DFT results

Calculations on orthorhombic AlTa in Cmmm with WC+SOC yield a density of states within about 0.2 eV of the Fermi level of 0.345 states/eV per atom and a mean Fermi velocity of 5.627 10⁵ m/s. Calculations on PbGeSi3 in R3m (on the lattice of SnGeSi3) with mBEEF yield a density of states within about 0.2 eV of the Fermi level of 0.104 states/eV per atom. With r2SCAN meta-GGA, we obtain for T′-CuLa2O4 (+2% biaxial strain in the (001) plane, other dimensions held) a density of states within about 0.2 eV of the Fermi level of 0.114 states/eV per atom, an energy relative to the unstrained cell of 12.81 meV/atom and a mean in-plane stress, positive in tension of 6.838 GPa. Calculations on tetragonal InPdAu2 in I-4m2 with BLYP yield a density of states within about 0.2 eV of the Fermi level of 0.393 states/eV per atom. With rVV10, we obtain for hexagonal TiTe2 in P63mc (+3% biaxial strain in the (0001) plane) a density of states within about 0.2 eV of the Fermi level of 0.574 states/eV per atom, an energy relative to the unstrained cell of 11.89 meV/atom and a mean in-plane stress, positive in tension of 2.134 GPa. Calculations on tetragonal Rh2Ru4WTa in P4/mmm with r2SCAN meta-GGA yield a density of states within about 0.2 eV of the Fermi level of 0.798 states/eV per atom. With LDA (VWN), we obtain for ZrWSe4 in P2/m a density of states within about 0.2 eV of the Fermi level of 0.581 states/eV per atom. With PBEsol+SOC, we obtain for orthorhombic Cu2NiIr in Pmm2 a density of states within about 0.2 eV of the Fermi level of 1.154 states/eV per atom. With r2SCAN meta-GGA, we obtain for RbAgInF6 in C2 (remark: doubtful: the average over energy may be far from the value at the Fermi level itself, and can even change the other way) a density of states within about 0.2 eV of the Fermi level of 0.620 states/eV per atom. With r2SCAN+SOC, we obtain for orthorhombic ordered YP0.75Sb0.25 in Cmmm (on the lattice of Y4As3Sb) a density of states within about 0.2 eV of the Fermi level of 0.078 states/eV per atom. Calculations on TiPd5P in P4/mmm with DFT (PBEsol) yield a density of states within about 0.2 eV of the Fermi level of 0.584 states/eV per atom, a shear modulus (Hill average) of 67.57 GPa, a Young's modulus (Hill average) of 182.1 GPa, an elastic constant C11 of 262.9 GPa, an elastic constant C12 of 186.2 GPa and an elastic constant C13 of 149.8 GPa. Calculations on orthorhombic NiCo4 in Immm (+1.2% biaxial strain in the (100) plane) with MS0 yield a density of states within about 0.2 eV of the Fermi level of 0.633 states/eV per atom, a spin polarisation near the Fermi level of -51.78 % and a largest spin moment on one atom of 1.772 μB.